Computed values

When K3NaAu2P2 (P21/m) is calculated with r2SCAN+rVV10, the mass per unit volume is 4.81 g/cm³, the energy relative to competing phases is 17 meV atom⁻¹ and the atomisation energy per atom is 2.88 eV/atom.

When tetragonal zinc hafnium fluoride (ZnHfF6) (P42/m, No. 84) is calculated with DFT-r2SCAN, the mass per unit volume is 6.70 g/cm³, the energy relative to competing phases is 35 meV atom⁻¹ and the atomisation energy per atom is 5.12 eV/atom.

We ran DFT-r2SCAN on cubic rubidium lithium aluminum fluoride (Rb2LiAlF6) (Fm-3m, No. 225) and found that its mass per unit volume is 4.02 g/cm³, its energy relative to competing phases is 20 meV atom⁻¹ and its atomisation energy per atom is 4.64 eV/atom.

We ran DFT-r2SCAN on tetragonal AcSbTe (I4/mmm, No. 139) and found that its mass per unit volume is 7.68 g/cm³, its energy relative to competing phases is 19 meV atom⁻¹, its atomisation energy per atom is 4.25 eV/atom and its density of states at the Fermi level is 0.17 per eV per atom.

When rhombohedral AcCaHN2 (R3m, No. 160) is calculated with r2SCAN+rVV10, the mass per unit volume is 6.47 g/cm³ and the atomisation energy per atom is 4.68 eV/atom.

When rhombohedral BaHNSr (R-3m, No. 166) is calculated with r2SCAN+rVV10, the mass per unit volume is 4.76 g/cm³, the energy relative to competing phases is 3 meV atom⁻¹ and the atomisation energy per atom is 3.60 eV/atom.

When orthorhombic strontium gold oxide (Sr3Au2O6) (Amm2, No. 38) is calculated with DFT-r2SCAN, the mass per unit volume is 6.83 g/cm³, the energy relative to competing phases is 57 meV atom⁻¹ and the atomisation energy per atom is 4.50 eV/atom.

We ran DFT-r2SCAN on monoclinic As3Ge2Li (Cc, No. 9) and found that its mass per unit volume is 4.56 g/cm³ and its atomisation energy per atom is 3.20 eV/atom.